PBEsol on HSE06 geometries predicts that the zinc–indium complex (Zn_Ga–In_Ga) in wurtzite GaN (P6_3mc) (charge 0, spin 1/2, about Cs symmetry, nucleus: Ga with 4 N at 1.93 to 1.96 Å, 5.04 Å from the atom with the most spin, mean of 2 alike) (remark: the isotropic part lacks core polarization) has an isotropic hyperfine parameter a(⁶⁹Ga) of -10.5 MHz and a b(⁶⁹Ga) (axial hf term, A∥ = a + 2b) of 2.17 MHz.